rev-vdW-DF2 predicts that an ordered monolayer of the alcohol C8H18O (R-OH → RO* + H*, R = octyl, H* on a surface anion) on clean monoclinic HfO2(-111) (2.29 molecules per nm², 1 per cell) has a number of gauche defects in the tails of 0 per cell, an average number of bonds to the surface of 1 per molecule and an O_ads–Hf_surf bond distance of 2.04 Å.

rev-vdW-DF2 predicts that an ordered monolayer of the sulfonic acid C10H5F17O3S (R-SO3H → RSO3* + ½ H2, R = 1H,1H,2H,2H-perfluorodecyl) on bare W(110) (3.54 molecules per nm², 1 per cell) has a number of gauche defects in the tails of 0 per cell, an average number of bonds to the surface of 3 per molecule and an average distance from the adsorbate's O to the surface W atoms it is bonded to of 2.26 Å.